Calculated properties

Crystal & Symmetry & Case & Theory & Remark & Result \\
\hline
MoN & #194 & molybdenum-site lutetium (Lu_{Mo}) (site 1 of 2), 1 out of 16 & r2SCAN & - & lattice constant a 2.863 Å; lattice constant c 11.43 Å; average distance from the dopant site to its 6 nearest neighbors 2.284 Å; relative change in mean atomic volume 1.534 % \\
ZrIrIn5 & P4/mmm & neutral Ir vacancy, 28-atom cell & HSEsol & - & average DOS within approximately ±0.4 eV of the Fermi level 0.355 states/eV per atom \\
AuPd₂ & #139 & gold-site gallium (Ga_{Au}), 1 out of 9 & r2SCAN+SOC & doubtful: it includes the strain energy of another functional's geometry & ΔE_sub -1.36 eV \\
NaLi3Cu2As2 & Pm & - & HSE06 & - & computed band-gap energy 0.70 eV \\
Pt₃CaB & #187 & neutral platinum-site vacancy (V_{Pt}), 30-site supercell, all Δμ = 0 relative to the elemental phases & HSE06 & doubtful: it includes the strain energy of another functional's geometry & defect formation enthalpy ΔH_f 2.53 eV \\
Sn₂Ir₂Ce & #129 & (100) surface plane, 8.8 Å thick layer & PBEsol & - & work function φ 4.20 eV \\
CuHf₃C & #63 & - & PBEsol & - & atomic volume 16.0 Å3/atom \\
PdZr₂Se₆ & #12 & - & PBEsol & - & atomic volume 20.9 Å3/atom \\
MoWSSe₂Te & #156 & neutral selenium-on-tellurium antisite defect (Se_{Te}) (site 1 of 2), 48-site supercell, all Δμ = 0 relative to the elemental phases & HSE06+D3(BJ) & doubtful: it includes the strain energy of another functional's geometry & defect formation enthalpy ΔH_f -0.81 eV \\
Ga₄Ni₃RuY₂ & #115 & neutral nickel-site vacancy (V_{Ni}) (4-fold site), 30 atoms per supercell & optB88-vdW & - & average DOS within approximately ±0.4 eV of the Fermi level 0.644 states/eV per atom \\
Al₄CuNi₂Ir & #25 & nickel-site gold (Au_{Ni}) (site 2 of 4), with 25% gold & r2SCAN & - & average DOS within approximately ±0.4 eV of the Fermi level 0.281 states/eV per atom \\
Zr2N2Te & P63/mmc & (11-20) surface, 7.3 Å film & r2SCAN+SOC & - & computed band-gap energy 0.86 eV \\